Simulation summary

At the r2SCAN+rVV10 level, Co<sub>2</sub>Ni<sub>2</sub>GaHg<sub>3</sub> intermetallic (Fmmm, no. 69) (remark: doubtful: it includes the strain energy of another functional's geometry) shows an excess enthalpy over a mechanical mixture of P4/mmm CoNiGa<sub>2</sub> and P4/mmm CoNiHg<sub>2</sub> of 75.73 meV atom⁻¹.